[DFT (r2SCAN)] Zn5Se4Te (I4/mmm): average volume per atom = 20 Å3/atom